Task: estimate the TM result for CSi4Sn3 in Pmm2, no. 25 (+1% equibiaxial strain in (001)).
Answer: DOS near EF (about ±0.2 eV) 0.153 states/eV per atom

Task: estimate the PET-OMat-S (machine-learned potential) result for PbSiGe2 in Pmm2 (+0.75% biaxial strain in the (001) plane).
Answer: mean atomic volume 28 Å³/atom

Q: What does r2SCAN meta-GGA give for Co6GeV in P4/mmm, no. 123 (remark: doubtful)?
A: The DOS near EF (about ±0.2 eV) is 0.991 states/eV per atom, the spin polarisation in the vicinity of the Fermi level is -41.90 % and the maximum local spin moment is 1.793 μB.

Task: estimate the HSE06 hybrid DFT result for AlCu4Lu5 in P4/mmm, no. 123.
Answer: DOS near EF (about ±0.2 eV) 0.479 states/eV per atom

Q: What does r2SCAN meta-GGA give for Fe5RuPd4 in Cmmm (-2% biaxial strain in the (100) plane)?
A: The magnetic moment is 1.7 μ_B/atom.

Q: What does MACE-MPA-0 (machine-learned potential) give for CoHgS2 in R-3m, no. 166 (remark: doubtful: it relaxed to a cell whose proportions differ from the given one's by over 8%)?
A: The formation enthalpy is -0.2 eV atom⁻¹.

Q: What does DFT-LDA give for AsHgSr in P-6m2, no. 187?
A: The mean atomic volume is 26 Å³/atom.

Task: estimate the DFT (PBEsol) result for Mg2Pb5Se2Te5 in R3m, no. 160 (+0.5% equibiaxial strain in (0001)).
Answer: energy relative to the unstrained structure 0.305 meV per atom and average of the two in-plane principal stresses (tension taken as positive) 0.338 GPa

Q: What does PET-OMat-S (machine-learned potential) give for chromium diantimonide in Pnn2, no. 34 (+1% strain applied along the [100] axis)?
A: The energy relative to the unstrained structure is 0.556 meV per atom and the σ (uniaxial, tension positive) is 0.754 GPa.

Q: What does rev-vdW-DF2 give for rhombohedral selenium in R-3, no. 148 (remark: doubtful: two programs disagree under rev-vdW-DF2)?
A: The calculated band gap is 0.9 eV.
When it is measured, the band gap is 1.9 eV (rhombohedral (Se6 rings)).

Q: What does MACE-MPA-0 (machine-learned potential) give for Cd12W in Im-3, no. 204?
A: The mean atomic volume is 22 Å³/atom.

Task: estimate the r2SCAN meta-GGA result for Ge6Mn6Zr in P6/mmm, no. 191 (spin-parallel state).
Answer: calculated band gap 0.0 eV

Task: estimate the rVV10 result for C2H2BClF3N in P-1, no. 2 (under 1 GPa) (remark: doubtful: two programs disagree under rVV10).
Answer: hole effective mass mh* harmonically averaged over directions 3.963 m_e

Q: What does SG4 give for SnPtS4 in Imma?
A: The formation enthalpy is -0.4 eV atom⁻¹.

Task: estimate the mBJ result for AsGa3Te4Zn in P1, no. 1.
Answer: average electron effective mass 0.18 m_e

Q: What does HSE06+D3 give for C6FI2N3O6 in C2 (at 2 GPa)?
A: The mean atomic volume is 15 Å³/atom.